Calculated properties

N3 Sr1 W1 (space group C2/m, No. 12), temperature: 300, grain: 20 by Boltzmann equation in r2SCAN -> mean lattice thermal conductivity at 300 K by the Boltzmann equation in r2SCAN 7.93 W/(m K), lattice thermal conductivity in its worst direction at 300 K by the Boltzmann equation in r2SCAN 5.16 W/(m K), ratio of the best direction's lattice thermal conductivity to the worst's at 300 K by the Boltzmann equation in r2SCAN 2.15, mean width of the phonons, as a share of their frequency, at 300 K by the Boltzmann equation in r2SCAN 1.78 %, share of the lattice thermal conductivity that is tunnelling between modes at 300 K by the Boltzmann equation in r2SCAN 2.33 %, mean lattice thermal conductivity in r2SCAN at 300 K in grains of 20 nm 3.18 W/(m K)
Al1 Ga1 Sb2 (space group P-4m2, No. 115), temperature: 300 by Boltzmann equation in r2SCAN+rVV10 -> mean lattice thermal conductivity at 300 K by the Boltzmann equation in r2SCAN 41.94 W/(m K), lattice thermal conductivity in r2SCAN with dispersion forces at 300 K in the worst direction 38.98 W/(m K), ratio of the lattice thermal conductivity in r2SCAN with dispersion forces at 300 K in the best direction to that in the worst 1.11, mean width of the phonons, as a share of their frequency, in r2SCAN with dispersion forces at 300 K 0.4 %, share of the lattice thermal conductivity that is tunnelling between modes at 300 K by the Boltzmann equation in r2SCAN 0.08 %
Ge2 Te3 (space group R-3m, No. 166), temperature: 300 by Boltzmann equation in r2SCAN+rVV10 (remark: without scattering by electrons; metallic, and in good metals electrons carry most of the heat; the lattice part leaves out scattering by electrons, so may be too high) -> mean lattice thermal conductivity at 300 K by the Boltzmann equation in r2SCAN 1.89 W/(m K), lattice thermal conductivity in its worst direction at 300 K by the Boltzmann equation in r2SCAN 0.69 W/(m K), ratio of the lattice thermal conductivity in r2SCAN with dispersion forces at 300 K in the best direction to that in the worst 3.63
Ag1 Cu2 S4 Sb1 (space group I-4, No. 82), temperature: 300 by Boltzmann equation in r2SCAN+rVV10 (remark: without scattering by electrons) -> mean lattice thermal conductivity at 300 K by the Boltzmann equation in r2SCAN 1.68 W/(m K), lattice thermal conductivity in r2SCAN with dispersion forces at 300 K in the worst direction 1.59 W/(m K), ratio of the lattice thermal conductivity in r2SCAN with dispersion forces at 300 K in the best direction to that in the worst 1.08
O4 Pb1 Zr1 (space group P2/c, No. 13), temperature: 300 by Boltzmann equation in r2SCAN -> mean lattice thermal conductivity at 300 K by the Boltzmann equation in r2SCAN 8.89 W/(m K), lattice thermal conductivity in its worst direction at 300 K by the Boltzmann equation in r2SCAN 6.84 W/(m K), ratio of the best direction's lattice thermal conductivity to the worst's at 300 K by the Boltzmann equation in r2SCAN 1.52, mean width of the phonons, as a share of their frequency, at 300 K by the Boltzmann equation in r2SCAN 1.75 %, share of the lattice thermal conductivity that is tunnelling between modes at 300 K by the Boltzmann equation in r2SCAN 4.14 %
Ga2 Mg1 N4 Si1 (space group Pmn21, No. 31), temperature: 300 by Boltzmann equation in r2SCAN -> mean lattice thermal conductivity at 300 K by the Boltzmann equation in r2SCAN 76.64 W/(m K), lattice thermal conductivity in its worst direction at 300 K by the Boltzmann equation in r2SCAN 71.42 W/(m K), ratio of the best direction's lattice thermal conductivity to the worst's at 300 K by the Boltzmann equation in r2SCAN 1.13, mean width of the phonons, as a share of their frequency, in r2SCAN at 300 K 0.4 %, share of the lattice thermal conductivity that is tunnelling between modes at 300 K by the Boltzmann equation in r2SCAN 0.22 %
rhombohedral FeF3 (space group R-3c), temperature: 300, grain: 20 by Boltzmann equation in r2SCAN (remark: without scattering by spins) -> mean lattice thermal conductivity at 300 K by the Boltzmann equation in r2SCAN 5.71 W/(m K), lattice thermal conductivity in its worst direction at 300 K by the Boltzmann equation in r2SCAN 4.96 W/(m K), ratio of the best direction's lattice thermal conductivity to the worst's at 300 K by the Boltzmann equation in r2SCAN 1.45, mean lattice thermal conductivity in grains of 20 nm at 300 K by the Boltzmann equation in r2SCAN 3.75 W/(m K)
Hf1 N4 Zr2 (space group Pnma, No. 62), temperature: 300 by Boltzmann equation in r2SCAN -> mean lattice thermal conductivity at 300 K by the Boltzmann equation in r2SCAN 7.19 W/(m K), lattice thermal conductivity in r2SCAN at 300 K in the worst direction 3.97 W/(m K), ratio of the best direction's lattice thermal conductivity to the worst's at 300 K by the Boltzmann equation in r2SCAN 3.18, mean width of the phonons, as a share of their frequency, at 300 K by the Boltzmann equation in r2SCAN 1.93 %, share of the lattice thermal conductivity that is tunnelling between modes at 300 K by the Boltzmann equation in r2SCAN 8.63 %
Cd3BeTe4 (space group I-42m), temperature: 300 by Boltzmann equation in r2SCAN -> mean lattice thermal conductivity at 300 K by the Boltzmann equation in r2SCAN 4.34 W/(m K), lattice thermal conductivity in its worst direction at 300 K by the Boltzmann equation in r2SCAN 3.85 W/(m K), ratio of the best direction's lattice thermal conductivity to the worst's at 300 K by the Boltzmann equation in r2SCAN 1.19, mean width of the phonons, as a share of their frequency, in r2SCAN at 300 K 1.1 %
Sr3P4 (space group Fdd2), temperature: 300 by Boltzmann equation in r2SCAN -> mean lattice thermal conductivity at 300 K by the Boltzmann equation in r2SCAN 2.31 W/(m K), lattice thermal conductivity in its worst direction at 300 K by the Boltzmann equation in r2SCAN 2.01 W/(m K), ratio of the best direction's lattice thermal conductivity to the worst's at 300 K by the Boltzmann equation in r2SCAN 1.28, mean width of the phonons, as a share of their frequency, at 300 K by the Boltzmann equation in r2SCAN 2.04 %, share of the lattice thermal conductivity that is tunnelling between modes at 300 K by the Boltzmann equation in r2SCAN 6.41 %
Cd2 Se1 Te2 Zn1 (space group P3m1, No. 156), temperature: 300 by Boltzmann equation in r2SCAN+rVV10 -> mean lattice thermal conductivity at 300 K by the Boltzmann equation in r2SCAN 3.91 W/(m K), lattice thermal conductivity in its worst direction at 300 K by the Boltzmann equation in r2SCAN 3.35 W/(m K), ratio of the best direction's lattice thermal conductivity to the worst's at 300 K by the Boltzmann equation in r2SCAN 1.25, mean width of the phonons, as a share of their frequency, in r2SCAN with dispersion forces at 300 K 2.6 %
Al1 N1 O1 Zn1 (space group Pna21, No. 33), temperature: 300 by Boltzmann equation in r2SCAN -> mean lattice thermal conductivity at 300 K by the Boltzmann equation in r2SCAN 17.06 W/(m K), lattice thermal conductivity in r2SCAN at 300 K in the worst direction 15.2 W/(m K), ratio of the best direction's lattice thermal conductivity to the worst's at 300 K by the Boltzmann equation in r2SCAN 1.32, mean width of the phonons, as a share of their frequency, at 300 K by the Boltzmann equation in r2SCAN 1.32 %, share of the lattice thermal conductivity that is tunnelling between modes at 300 K by the Boltzmann equation in r2SCAN 1.44 %
Cd1 Ga1 Sb1 Te1 (space group Pca21, No. 29), temperature: 300 by Boltzmann equation in r2SCAN+rVV10 -> mean lattice thermal conductivity at 300 K by the Boltzmann equation in r2SCAN 4.18 W/(m K), lattice thermal conductivity in its worst direction at 300 K by the Boltzmann equation in r2SCAN 3.95 W/(m K), ratio of the best direction's lattice thermal conductivity to the worst's at 300 K by the Boltzmann equation in r2SCAN 1.16, mean width of the phonons, as a share of their frequency, at 300 K by the Boltzmann equation in r2SCAN 1.40 %, share of the lattice thermal conductivity that is tunnelling between modes at 300 K by the Boltzmann equation in r2SCAN 2.00 %
Mg4 Se5 Zn1 (space group P21, No. 4), temperature: 300 by Boltzmann equation in r2SCAN+rVV10 -> mean lattice thermal conductivity at 300 K by the Boltzmann equation in r2SCAN 11.51 W/(m K), lattice thermal conductivity in its worst direction at 300 K by the Boltzmann equation in r2SCAN 10.83 W/(m K), ratio of the best direction's lattice thermal conductivity to the worst's at 300 K by the Boltzmann equation in r2SCAN 1.14, mean width of the phonons, as a share of their frequency, at 300 K by the Boltzmann equation in r2SCAN 0.83 %, share of the lattice thermal conductivity that is tunnelling between modes at 300 K by the Boltzmann equation in r2SCAN 1.71 %
Cd1 Cu2 S2 Se2 Si1 (space group Pmn21, No. 31), temperature: 300 by Boltzmann equation in r2SCAN -> mean lattice thermal conductivity at 300 K by the Boltzmann equation in r2SCAN 2.83 W/(m K), lattice thermal conductivity in its worst direction at 300 K by the Boltzmann equation in r2SCAN 2.11 W/(m K), ratio of the best direction's lattice thermal conductivity to the worst's at 300 K by the Boltzmann equation in r2SCAN 1.51, mean width of the phonons, as a share of their frequency, at 300 K by the Boltzmann equation in r2SCAN 2.87 %, share of the lattice thermal conductivity that is tunnelling between modes at 300 K by the Boltzmann equation in r2SCAN 3.45 %